clean W(110), reaction Hf(MeCp)2Me(OMe) → Hf(MeCp)2(OMe)* + Me* (Hf(MeCp)2Me(OMe) = methoxo(methyl)bis(methylcyclopentadienyl)hafnium) at a full inhibitor layer of bis(dimethylamino)dimethylsilane (bound by SiMe2(NMe2)2 → SiC4H12N* + C2H6N*; 1.3 per nm²), 1.48 nm² supercell; r²SCAN+rVV10 (remark: an unconfirmed saddle; the inhibitors move aside, over an unknown barrier); reacting Hf-C distance at the transition state 2.82 Å; reacting C-W distance at the transition state 2.57 Å